DFT results

Crystal; Symmetry; Case; Theory; Remark; Result
Al2Se6Zn3; C2; -; r2SCAN+rVV10; -; "mean surface energy of the equilibrium morphology 0.67 J m⁻²; dominant facet family's share of the equilibrium crystal shape (ECS) area 18 %; equilibrium crystal shape (ECS) elongation 1.09"
stannite Cu2ZnSiTe4; I-42m; -; DFT-r2SCAN; -; "mean surface energy of the equilibrium morphology 0.41 J m⁻²; dominant facet family's share of the equilibrium crystal shape (ECS) area 42 %; flatness of the Wulff polyhedron 1.107; equilibrium crystal shape (ECS) elongation 1; Wulff shape sphericity Ψ 0.95; formation energy of a 5 nm nanoparticle -0.143 eV per atom"
FeB-type CuEu; -; -; DFT-r2SCAN; -; "mean surface energy of the equilibrium morphology 0.776 J m⁻²; dominant facet family's share of the equilibrium crystal shape (ECS) area 19 %; flatness of the Wulff polyhedron 1.01; equilibrium crystal shape (ECS) elongation 1.07; Wulff shape sphericity Ψ 0.96; formation energy of a 5 nm nanoparticle 0.034 eV per atom"
Dy4HgSe2; R-3m; face: (0 1 8); r2SCAN+rVV10; -; "mean surface energy of the equilibrium morphology 0.97 J m⁻²; flatness of the Wulff polyhedron 1; equilibrium crystal shape (ECS) elongation 1.07; Wulff shape sphericity Ψ 0.88; formation energy of a 5 nm nanoparticle -1.089 eV per atom"
CuMnZr4; I422; -; DFT-r2SCAN; -; "mean surface energy of the equilibrium morphology 1.69 J m⁻²; flatness of the Wulff polyhedron 1; equilibrium crystal shape (ECS) elongation 1.044; Wulff shape sphericity Ψ 0.97; formation energy of a 5 nm nanoparticle 0.204 eV per atom"
As3Ge2Sn; P-3m1; -; r2SCAN+rVV10; with most of the surface rearranged; "mean surface energy of the equilibrium morphology 0.443 J m⁻²; dominant facet family's share of the equilibrium crystal shape (ECS) area 74 %; flatness of the Wulff polyhedron 1; equilibrium crystal shape (ECS) elongation 1.57; Wulff shape sphericity Ψ 0.87; formation energy of a 5 nm nanoparticle 0.140 eV per atom"
ordered Mg0.8Zn0.2Se; Cmc21; -; r2SCAN+rVV10; -; "mean surface energy of the equilibrium morphology 0.64 J m⁻²; dominant facet family's share of the equilibrium crystal shape (ECS) area 16 %; flatness of the Wulff polyhedron 1.045; formation energy of a 5 nm nanoparticle -1.190 eV per atom"
Nb5Si4; Pnma; -; DFT-r2SCAN; -; "mean surface energy of the equilibrium morphology 1.98 J m⁻²; dominant facet family's share of the equilibrium crystal shape (ECS) area 14.5 %; flatness of the Wulff polyhedron 1.07; equilibrium crystal shape (ECS) elongation 1.02; Wulff shape sphericity Ψ 0.96; formation energy of a 5 nm nanoparticle -0.406 eV per atom"
NaCN2H; Pbcm; face: (0 1 0); DFT-r2SCAN; -; "mean surface energy of the equilibrium morphology 0.29 J m⁻²; flatness of the Wulff polyhedron 1.02; equilibrium crystal shape (ECS) elongation 1.67; Wulff shape sphericity Ψ 0.906; formation energy of a 5 nm nanoparticle -0.321 eV per atom; {010} Wulff area fraction 0.0 %"
ordered Ga0.875Al0.125Bi; F-43m; -; DFT-PBEsol; -; "mean surface energy of the equilibrium morphology 0.43 J m⁻²; flatness of the Wulff polyhedron 1; equilibrium crystal shape (ECS) elongation 1; Wulff shape sphericity Ψ 0.94; formation energy of a 5 nm nanoparticle 0.170 eV per atom"
SrFeSbO5; Pbam; -; DFT-r2SCAN; -; "mean surface energy of the equilibrium morphology 0.85 J m⁻²; flatness of the Wulff polyhedron 1.65; equilibrium crystal shape (ECS) elongation 1.151; formation energy of a 5 nm nanoparticle -1.960 eV per atom"
HfTi2N2; R-3m; -; DFT-r2SCAN; -; "mean surface energy of the equilibrium morphology 1.81 J m⁻²; dominant facet family's share of the equilibrium crystal shape (ECS) area 94 %; flatness of the Wulff polyhedron 1; equilibrium crystal shape (ECS) elongation 1.12; Wulff shape sphericity Ψ 0.82; formation energy of a 5 nm nanoparticle -1.413 eV per atom"